## Ti2B3O8 (C2)
r2SCAN+U results
total magnetic moment per atom: 0.0 μ_B/atom

## AgCrS2 (R3m)
r2SCAN results
total magnetic moment per atom: 0.0 μ_B/atom